reaction Mo((CH3)3CN)2Cl2* → Mo((CH3)3CN)Cl2* + (CH3)3CN* on Mo(110) precovered with 5.7 CH3 per nm², in-plane cell area 1.75 nm² / harmonic transition-state theory on r²SCAN+rVV10//rev-vdW-DF2 (remark: the same calculation in rev-vdW-DF2 missed its lab check on clean surfaces' barriers; the barrier may be too high, as the path starts above the reactants' lowest state; may be too fast, as any rise to the separated fragments isn't counted) / log10 of the reaction probability per collision from the gas (300 °C, if the layer doesn't block it) 0.0
amorphous Ga-Zn-O with Ga:Zn = 2:1, Ga atom (bonded to 4 O; 3.66 Å from the defect) at interstitial H (charge -1; as H on metal; nearest metals Ga at 1.6 Å, Zn at 1.8 Å, Ga at 2.9 Å, Ga at 3.2 Å and Zn at 3.2 Å) / DFT-r2SCAN (remark: not checked against measurements; a learned potential made the glass; usually not the lowest form at this charge; without the cell's charged background, about 0.2 eV higher per unit of positive charge; with the core hole its sign may differ) / initial-state Ga 1s binding-energy shift (relative to its element's mean in the defect-free film) -0.37 eV / initial-state Ga 1s binding-energy shift (relative to the same atom without the defect) -0.13 eV
SiH₃N(CH₃)₂* → N(CH₃)₂* + SiH₃* on silicon-terminated tetragonal MoSi₂(112) with 5.6 preadsorbed I/nm², in-plane cell area 1.24 nm² / harmonic transition-state theory on rev-vdW-DF2 (remark: this method missed its lab check on clean surfaces' barriers; the surface itself rearranges; the layer rearranges into a higher form than its reference, and a lower one may exist; the search may have missed a lower arrangement of the layer; may be too fast, as any rise to the separated fragments isn't counted) / log10 of the forward rate constant in s⁻¹ (200 °C) -0.4 / log10 of the forward rate constant in s⁻¹ (300 °C) 1.9 / log10 of the forward rate constant in s⁻¹ (400 °C) 3.5 / log10 of the reaction probability per collision from the gas (300 °C, if the layer doesn't block it) -14.4
ZrN (Fm3̄m, no. 225), randomly distributed substitutional B on N sites, 2.9 defects per 100 lattice sites, i.e. 6% of the N sublattice, static lattice, directionally averaged / r²SCAN + Kubo-Greenwood on PBEsol geometries / residual resistivity 5.0 μΩ cm / residual resistivity per defect concentration 1.7 μΩ cm per % of sites
H_i in a-In-Sn-Zn-O (In:Sn:Zn = 4:1:1), averaged over sites / DD-PBE0 + transition-state theory with r²SCAN prefactors (remark: a learned potential made the glass; not checked against measurements; leaves out hops that are too fast for the theory, which lowers the mean) / log10 of the lowest-barrier hop's rate per second (charge +1, the proton moves to another O, at 400 °C) 9.1
beta-Ga₂O₃ (C2/m, no. 12), complex formed by substitutional carbon on the oxygen site and substitutional beryllium on the gallium site, +1 charge state, on the oxygen site coordinated by 3 Ga at 1.84 to 1.94 Å and the gallium site coordinated by 4 O at 1.84 to 1.87 Å / DFT-r2SCAN / Bader charge of O (one atom 3.8 Å from the defect's centre) -1.29 e / Bader charge of Ga (one atom 4.0 Å from the defect's centre) 1.97 e / Bader charge of O (one atom 4.5 Å from the defect's centre) -1.30 e
Ge (Fd3̄m, no. 227), periodically ordered alloy containing 1 Zn_Ge per 16 Ge lattice sites, F4̄3m Ge₁₅Zn cell, zero net charge, [111] tensile loading, transverse and shear stresses relaxed / DFT-PBEsol (remark: not checked against measurements; earlier instabilities weren't tested) / ideal tensile strength (first peak of the true stress) 13.0 GPa / engineering tensile strain at the peak stress 18.8 % / change in the ideal tensile strength from the pure host's -4.3 %
3-atom Sn nanocluster on the (0001) face of 4H-SiC, with one hydrogen atom bound to each outermost silicon atom, prior to any reaction with the substrate / rev-vdW-DF2 (remark: the same calculation in r2SCAN+rVV10 missed its lab check) / energy of the heaped or upright form less the flat-lying form 0.02 eV
oxygen vacancy near the interface between nitrided SiO₂ and the polar faces of 4H-SiC, 2.3 Å into the amorphous SiO2 from interface 1, the Si face, (0001), of 4H-SiC against nitrided SiO2, total charge +1, reaction: Si-H-Si → Si-Si + H on a nearby anion / HSE06 + transition-state theory with a kT/h prefactor (remark: one path at one site in one model; a higher saddle may be missing; the products have a lower arrangement; not checked against measurements) / log10 of the zero-point-corrected reverse rate per second (at 125 °C) -3.5 / log10 of the zero-point-corrected reverse rate per second (at 400 °C) 3.4
corundum (Al₂O₃), complex formed by an oxygen-site vacancy and substitutional yttrium on the aluminum site, charge -1, spin 1/2, about C1 symmetry, nucleus: O with 4 Al at 1.84 to 2.05 Å, 2.99 Å from the atom with the most spin / r²SCAN on HSE06 geometries / quadrupole coupling eQVzz/h of ¹⁷O 2.52 MHz / net spin on the atom (in its Voronoi cell) 0.041 electrons
one adsorbed Ta atom on a (110)-oriented W substrate compressed by 3% along both in-plane directions / DFT-PBEsol (remark: not checked against measurements) / hopping diffusion barrier in the easiest direction 0.710 eV
ZnO (space group P6_3mc) doped with 5.9×10²⁰ cm⁻³ of Ta replacing 1.39% of the Zn atoms, ordered neutral dopants, r2SCAN lattice parameters of the pristine host, site symmetry 3m, spin-orbit coupling neglected / LAK on r²SCAN geometries (remark: not checked against measurements; another form is close in energy, and other methods may prefer it; one dopant per cell can't show mixed charge states) / number of free electrons per dopant 1
interstitial H near the interface of Si₃N₄ with GaN of either polarity, 2.5 Å into GaN from interface 2, N face (0001̄) of GaN against Si₃N₄, bonded to 1 N at charge +1 and to 2 Ga at charge -1 / DFT-r2SCAN (remark: one site in one model; one charge is only metastable; the H stays a proton, with its electrons on the stack's own atoms; the same calculation in HSE06 missed its lab check) / transition level above valence band of GaN (+1/0) 2.75 eV
gaseous SiMe(OEt)2, name: diethoxo(methyl)silicon / G0W0@ωB97X-D3(BJ)//ωB97X-D3(BJ) (remark: not checked against measurements) / binding energy of occupied level 13 (counted from the highest, with levels of like energy grouped) 14.3 eV / binding energy of occupied level 14 (counted from the highest, with levels of like energy grouped) 14.4 eV / binding energy of occupied level 15 (counted from the highest, with levels of like energy grouped) 14.7 eV / binding energy of occupied level 16 (counted from the highest, with levels of like energy grouped) 16.2 eV / binding energy of occupied level 17 (counted from the highest, with levels of like energy grouped) 16.4 eV / binding energy of occupied level 18 (counted from the highest, with levels of like energy grouped) 16.7 eV
In(CH₃)(NH₂)₂ + NH₃ → In(NH₂)₃ + CH₄ (gas-phase protonolysis) / transition-state theory with Eckart tunneling on r²SCAN-D4//ωB97X-D3(BJ) (remark: the same calculation in ωB97M-V missed its lab check on rates) / log10 of the rate constant in cm³ molecule⁻¹ s⁻¹ (100 °C, high-pressure limit) -25.0 / log10 of the rate constant in cm³ molecule⁻¹ s⁻¹ (200 °C, high-pressure limit) -22.8 / log10 of the rate constant in cm³ molecule⁻¹ s⁻¹ (300 °C, high-pressure limit) -21.2 / log10 of the rate constant in cm³ molecule⁻¹ s⁻¹ (400 °C, high-pressure limit) -20.0
wurtzite AlN (P6₃mc, no. 186), complex formed by substitutional yttrium on the aluminum site and substitutional scandium on the aluminum site, charge 0, atom: Sc with 5 N at 2.03 to 2.82 Å, part of the defect / PBEsol ΔSCF on r²SCAN geometries (remark: such values missed their lab check, which had only other elements) / core-level Sc 2p binding-energy shift (relative to Sc on Al's site at charge 0) -0.16 eV
amorphous multicomponent oxide with In, Ga and Zn cations in a mole ratio of 5:1:6, O atom (bonded to 2 In and 2 Zn; 3.54 Å from the defect) at an O vacancy holding one H (charge -1; as H on metal; the missing O was bonded to 2 In and 1 Ga; nearest metals Ga at 1.6 Å, In at 1.7 Å, In at 2.4 Å, Zn at 3.3 Å and Zn at 3.7 Å) / DFT-r2SCAN (remark: not checked against measurements; a learned potential made the glass; it may ionize in a larger cell; metals trap two of the electrons, and in HSE06 such forms are almost never as stable as charge +1; without the cell's charged background, about 0.2 eV higher per unit of positive charge; with the core hole its sign may differ) / initial-state O 1s binding-energy shift (relative to its element's mean in the defect-free film) 0.24 eV / initial-state O 1s binding-energy shift (relative to the same atom without the defect) -0.01 eV
B1 MgO, complex formed by substitutional gallium on the magnesium site and substitutional boron on the magnesium site, charge +1, spin 1/2, about Cs symmetry, nucleus: Ga with 6 O at 1.96 to 2.13 Å, part of the defect, 3.47 Å from the atom with the most spin / PBEsol on HSE06 geometries (remark: this charge is never the stable one) / quadrupole coupling eQVzz/h of ⁶⁹Ga -8.64 MHz / net spin on the atom (in its Voronoi cell) 0.005 electrons
perovskite SrTiO₃:Bi,Sc (2 Bi_Sr + 2 Sc_Ti per 8 f.u.), one SQS cell, zero stress, Cc symmetry / r²SCAN+rVV10 (remark: not checked against measurements) / effective coordination number of Sr 9.6 / largest displacement of Sr from its ideal site 0.23 Å / mean bond length of Ti 1.944 Å / shortest bond of Ti 1.841 Å / effective coordination number of Ti 5.5 / largest displacement of Ti from its ideal site 0.22 Å
the first intermediate in the aqueous cleavage of the Si-O bond of Si(C6H5)(OH)2-OSiH3 (a cluster model of a low-k film or a silane's monolayer) by HF2⁻, 3 further explicit waters, etchant at 1 mol/L, associative path; at this point: adduct / B3LYP-D4/C-PCM / Si-O distance (bond to the leaving group) 1.764 Å / Si-F distance (new bond) 1.775 Å / angle between the new bond and the bond to the leaving group 175 degrees
pre-reactive complex in the gas-phase insertion reaction of Nb(CH₃)₃Cl₂ with SiF₂ to give Nb(SiF₂CH₃)(CH₃)₂Cl₂, singlet state / ωB97M-V//ωB97X-D3(BJ) (remark: not checked against measurements) / enthalpy at 298 K relative to the separated reactants -19.3 kJ/mol
insertion reaction TaI₅ + GeH₂ → Ta(GeH₂I)I₄ in the gas phase / ωB97X-D3(BJ) (remark: the bond is only partly broken in the product) / Ta-I distance (broken bond, in the product) 2.94 Å / Ta-I Mayer bond order (broken bond, in the product) 0.57 / Ta-Ge distance (new bond in the product) 2.61 Å / Ta-Ge Mayer bond order (new bond in the product) 0.86 / Ge-I distance (new bond in the product) 2.57 Å / Ge-I Mayer bond order (new bond in the product) 0.80
alpha-cristobalite SiO₂ (101) surface carrying 4.9 × 10¹⁴ single silanols/cm², those unreacted O-H bonds that were held in place (3 per cell) around the step O-H* + SiMe3Cl → O-SiMe2Cl* + CH4, in-plane cell area of 1.6 nm² / finite-field PBEsol (remark: not checked against measurements; each bond is taken as a local mode) / summed infrared intensity of their stretches (before the step, field normal to the surface) 23 km/mol
CH₃C/Rh(100), in-plane cell area 1.16 nm² / RPBE//rev-vdW-DF2 (remark: the surface itself rearranges; a forced packing, past saturation) / mean formation energy per adsorbate (13.8 per nm², against CH4(g) and H2(g)) 3.96 eV
amorphous multicomponent oxide with In, Ga and Zn cations in a mole ratio of 2:1:3, In atom (bonded to 5 O; to 6 O without the defect; 2.55 Å from the defect) at an O vacancy holding one H (charge +1; as H on metal; the missing O was bonded to 3 In and 1 Zn; nearest metals In at 2.0 Å, Zn at 2.3 Å, In at 2.4 Å, In at 2.5 Å and Zn at 2.8 Å) / DFT-r2SCAN (remark: such values missed their lab check, which had only other elements; a learned potential made the glass) / quadrupole coupling C_Q of ¹¹⁵In 250 MHz / field-gradient asymmetry η 0.73
GeO₂ (amorphous), reaction Ge-O + HCl → Ge-Cl + H-O of one molecule with one Ge-O bond, single typical site: bond length 1.74 Å, Ge under attack with 4 O neighbors, departing O with 2 Ge neighbors and a bond angle of 126° / r²SCAN+rVV10 (remark: a learned potential made the glass; the attacked bond doesn't fully break) / zero-point correction to the reaction energy (from the free gas and the empty glass) 0.14 eV
HCOOH* → COOH* + H* on Ru(101̄5) precovered with 8.9 O/nm², in-plane cell area 1.35 nm² / harmonic transition-state theory on optB88-vdW//rev-vdW-DF2 (remark: the same calculation in rev-vdW-DF2 missed its lab check on clean surfaces' barriers; the layer rearranges into a higher form than its reference, and a lower one may exist; the search may have missed a lower arrangement of the layer; any barrier to entering the layer is left out) / log10 of the reaction probability per collision from the gas (300 °C, if the layer doesn't block it) -4.1
clean Al(111), O atom (in C3NiO3; bonded to C; one of 3 alike) of the adsorbed product of the step Ni(CO)4 → Ni(CO)3* + CO*, adsorbate coverage of 0.91 per nm² / r²SCAN on r²SCAN+rVV10 geometries (remark: the product may have lower forms) / Bader charge of O (ground state) -1.15 e / Bader charge of O (with the core hole, counting its charge) -0.74 e / adsorbate's gain of Bader electrons with the core hole (which overstates the charge transfer) 0.84
gaseous Fe(CO)3(thf), name: tricarbonyl(tetrahydrofuran)iron / G0W0@ωB97X-D3(BJ)//ωB97X-D3(BJ) (remark: not checked against measurements) / binding energy of occupied level 19 (counted from the highest, with levels of like energy grouped) 16.7 eV / binding energy of occupied level 20 (counted from the highest, with levels of like energy grouped) 17.9 eV / binding energy of occupied level 21 (counted from the highest, with levels of like energy grouped) 17.9 eV / binding energy of occupied level 22 (counted from the highest, with levels of like energy grouped) 18.1 eV / binding energy of occupied level 23 (counted from the highest, with levels of like energy grouped) 18.4 eV / binding energy of occupied level 24 (counted from the highest, with levels of like energy grouped) 20.7 eV
amorphous In2O3, hydroxyl's H at interstitial H (charge -1; with two electrons trapped on metals) / LAK on r²SCAN geometries (remark: such values missed their lab check, which had only other elements; a learned potential made the glass; most sites may ionize in a larger cell; some sites aren't minima in HSE06; most sites include a lasting rearrangement of the glass; most sites are probably less stable than at charge +1) / size of the quadrupole coupling C_Q of ²H (mean over 35 sites) 0.234 MHz / size of the quadrupole coupling C_Q of ²H (lowest of 35 sites) 0.134 MHz / size of the quadrupole coupling C_Q of ²H (highest of 35 sites) 0.304 MHz / scatter (1σ) of the size of the quadrupole coupling C_Q of ²H (over 35 sites) 0.050 MHz / size of the quadrupole coupling C_Q of ²H (mean over the 4 sites where its O is bonded to 2 In) 0.267 MHz / size of the quadrupole coupling C_Q of ²H (mean over the 30 sites where its O is bonded to 3 In) 0.230 MHz
lone titanium atom on a free-standing one-layer 1H-MoTe₂ membrane with one missing Te atom in the top face, landing site for approach from below / r²SCAN+rVV10 (remark: this method missed its lab check) / height above the sheet's mid-plane -3.39 Å
bare cubic TaN(100), distorted, Si atom (in C3H9Si; bonded to 3 C, and to N of the surface) of reacted SiMe3(OMe) (split into C3H9Si (on N) and CH3O (on Ta)), coverage 0.65 per nm² / RPBE ΔSCF on r²SCAN+rVV10 geometries (remark: not checked against measurements; the thin slab distorts; the surface is metastable, as it has a lower form; the slab is probably too thin, so it may be 0.4 eV off; other products may be lower) / core-level Si 2p3/2 binding-energy shift (relative to Si bonded to O and 3 C in gaseous SiMe3(OMe), after adding the adsorbate-free surface's work function) -1.71 eV